compound	space group	theory	result	measured
HfLa2O5	Cmcm, orthorhombic	r2SCAN	electronic part of the relative permittivity (εel) 3.79; ε0 − ε∞ 11.5; refractive index (RI) 1.95; refractive index anisotropy (Δn) 0.042; below-bandgap Fresnel reflectance 0.103; electronic dipole polarizability 16.2 Å³ per formula unit	-
CF-type monocalcium aluminate	-	r2SCAN	electronic part of the relative permittivity (εel) 3.34; ε0 − ε∞ 7.86; refractive index (RI) 1.83; refractive index anisotropy (Δn) 0.013; below-bandgap Fresnel reflectance 0.086; electronic dipole polarizability 6.88 Å³ per formula unit	CaAl2O4 (P21/c): refractive index 1.643 (at 589 nm, single value), size of the birefringence 0.02 (single crystal, at 589 nm)
NiO10P2V2	P2_1/c, monoclinic	HSE06	electronic part of the relative permittivity (εel) 3.63; refractive index (RI) 1.91; refractive index anisotropy (Δn) 0.196; below-bandgap Fresnel reflectance 0.097; electronic dipole polarizability 18.9 Å³ per formula unit	-
Ba3Al10TiO20	C2/m	HSE06	electronic part of the relative permittivity (εel) 3.05; refractive index (RI) 1.75; refractive index anisotropy (Δn) 0.049; below-bandgap Fresnel reflectance 0.074; electronic dipole polarizability 40.8 Å³ per formula unit	-
YB3O6 (yttrium metaborate)	Ibam, orthorhombic	HSE06	electronic part of the relative permittivity (εel) 2.97; refractive index (RI) 1.72; refractive index anisotropy (Δn) 0.044; below-bandgap Fresnel reflectance 0.071; electronic dipole polarizability 9.27 Å³ per formula unit	-
Ag3VSe2S2	Cmm2	r2SCAN and r2SCAN+rVV10	electronic part of the relative permittivity (εel) 5.90; ε0 − ε∞ 0.53; refractive index (RI) 2.43; refractive index anisotropy (Δn) 0.057; below-bandgap Fresnel reflectance 0.174; electronic dipole polarizability 31.9 Å³ per formula unit	-
BaLa2MnSe5	I4/mcm, tetragonal	r2SCAN+rVV10 and PBEsol+U	electronic part of the relative permittivity (εel) 8.28; ε0 − ε∞ 13.7; refractive index (RI) 2.88; refractive index anisotropy (Δn) 0.063; below-bandgap Fresnel reflectance 0.234; electronic dipole polarizability 41.6 Å³ per formula unit	-
In2Sn2O7	Fd-3m	r2SCAN	electronic part of the relative permittivity (εel) 4.56; ε0 − ε∞ 21.9; refractive index (RI) 2.14; refractive index anisotropy (Δn) 0.000; below-bandgap Fresnel reflectance 0.131; electronic dipole polarizability 17.4 Å³ per formula unit	-
Cl2LiRb	Cmcm, orthorhombic	r2SCAN and r2SCAN+rVV10	electronic part of the relative permittivity (εel) 2.42; ε0 − ε∞ 5.31; refractive index (RI) 1.55; refractive index anisotropy (Δn) 0.005; below-bandgap Fresnel reflectance 0.047; electronic dipole polarizability 7.97 Å³ per formula unit	-
La2S3	Pnma	r2SCAN and r2SCAN+rVV10	electronic part of the relative permittivity (εel) 6.89; ε0 − ε∞ 11.6; refractive index (RI) 2.62; refractive index anisotropy (Δn) 0.041; below-bandgap Fresnel reflectance 0.201; electronic dipole polarizability 19.7 Å³ per formula unit	La2S3 (phase not stated): refractive index 2.85 (at 589 nm, only one index listed); La2S3 (γ, Th3P4-defect structure, I-43d): electronic permittivity 7
AlGa2Sb3	I-4m2, tetragonal	r2SCAN and r2SCAN+rVV10	electronic part of the relative permittivity (εel) 13.2; ε0 − ε∞ 1.21; refractive index (RI) 3.63; refractive index anisotropy (Δn) 0.007; below-bandgap Fresnel reflectance 0.322; electronic dipole polarizability 33.0 Å³ per formula unit	-
GeO (germanium monoxide)	Pca2_1, orthorhombic	HSE06	electronic part of the relative permittivity (εel) 4.97; refractive index (RI) 2.23; refractive index anisotropy (Δn) 0.027; below-bandgap Fresnel reflectance 0.145; electronic dipole polarizability 4.29 Å³ per formula unit	GeO (amorphous): refractive index 1.78
MnO12V5	C2, monoclinic	HSE06	electronic part of the relative permittivity (εel) 6.73; refractive index (RI) 2.59; refractive index anisotropy (Δn) 0.465; below-bandgap Fresnel reflectance 0.197; electronic dipole polarizability 38.6 Å³ per formula unit	-
CdI2-type cobalt bromide	-	r2SCAN+U+rVV10 and HSE06	electronic part of the relative permittivity (εel) 4.05; ε0 − ε∞ 2.17; refractive index (RI) 2.01; refractive index anisotropy (Δn) 0.208; below-bandgap Fresnel reflectance 0.113; electronic dipole polarizability 8.91 Å³ per formula unit	-
Gd3Lu5O12	P1, triclinic	HSE06	electronic part of the relative permittivity (εel) 3.68; refractive index (RI) 1.92; refractive index anisotropy (Δn) 0.001; below-bandgap Fresnel reflectance 0.099; electronic dipole polarizability 32.8 Å³ per formula unit	-
half-Heusler PtSbSc	F-43m, cubic	r2SCAN	electronic part of the relative permittivity (εel) 16.0; ε0 − ε∞ 2.69; refractive index (RI) 4.00; refractive index anisotropy (Δn) 0.000; below-bandgap Fresnel reflectance 0.360; electronic dipole polarizability 12.7 Å³ per formula unit	-